DFT results

We ran hybrid DFT (HSE06) on potassium fluoride in No. 225 (biaxially strained by -1.6% in the (111) plane) and found that its computed E_gap is 8.17 eV. Experiment gives unstrained KF (Fm-3m) a band gap of 10.5 eV.
We ran SCAN0 on SrCaO2 in R-3m and found that its computed E_gap is 5.96 eV.
When Ca3YAu4Li4 in No. 8 is calculated with DFT (r2SCAN), the computed E_gap is 0.00 eV.
We ran DD-RSH-CAM on Mg6SSe5 in C2/m and found that its computed E_gap is 3.15 eV.
We ran TASK on GeSi3 in No. 115 (+2.4% axial strain in the [100] direction) and found that its computed E_gap is 0.71 eV.
When CrB-type tantalum monoboride (+0.75% axial strain in the [001] direction) is calculated with optB88-vdW, the computed E_gap is 0.00 eV. Experimentally, unstrained TaB (Cmcm) has a band gap of 0 eV (a metal, no gap).
We ran GW (G₀W₀@r2SCAN) on SrCaAgAs in No. 216 (keeping the SrCaAgSb lattice) and found that its computed E_gap is 0.23 eV.
When Ba3OSe2 in No. 164 is calculated with r2SCAN0, the computed E_gap is 3.61 eV.
We ran DFT-LDA on indium sulfide in No. 12 and found that its computed E_gap is 0.88 eV. As measured, In2S3 (I41/amd) has a band gap of 2.1 eV.
When zinc germanium nitride in No. 166 (biaxially strained by -1% in the (10-10) plane) is calculated with DFT (PBEsol), the computed E_gap is 0.76 eV. In the lab, unstrained ZnGeN2 (Pna21) shows a band gap of 3.2 eV.
When dihafnium sulfide in No. 194 (-1.2% axial strain in the [11-20] direction) is calculated with DFT (r2SCAN), the computed E_gap is 0.00 eV.
We ran evGW@r2SCAN on LiHfPtTl in No. 216 and found that its computed E_gap is 1.38 eV.
We ran HISS on TiCu2 in No. 129 and found that its computed E_gap is 0.00 eV.
When ZnBiI in No. 63 is calculated with r2SCAN+D3(BJ), the computed E_gap is 0.20 eV.
We ran SCAN+rVV10 on PtZn3 in No. 123 and found that its computed E_gap is 0.00 eV.
We ran DD-PBE0 on PdO2 in P-3m1 and found that its computed E_gap is 2.02 eV.
When Sr3Ti2ZrO9 in No. 164 (+2.4% (0001) biaxial strain, out-of-plane dimension fixed) is calculated with HSE03, the computed E_gap is 3.23 eV.
We ran sX-LDA on CsAlS2 in No. 15 (+1.6% axial strain in the [010] direction) and found that its computed E_gap is 3.80 eV.
When WSeTe in No. 6 is calculated with SOGGA, the computed E_gap is 0.98 eV.
When Cd3HgS2Se2 in R3m (+2.25% shear strain between [0001] and [11-20]) is calculated with DFT-LDA, the computed E_gap is 0.00 eV.
We ran GAM on In2Ga2BAs5 in No. 119 ([110] axis strained by +4.5%, remaining dimensions unchanged) and found that its computed E_gap is 0.00 eV.
When TaZnGa2 in No. 123 is calculated with hybrid DFT (HSE06), the computed E_gap is 0.00 eV.
We ran HISS on KMg2Cd2As3 in No. 166 and found that its computed E_gap is 1.18 eV.
We ran DFT (PBEsol) on chalcopyrite zinc silicon nitride and found that its computed E_gap is 3.25 eV.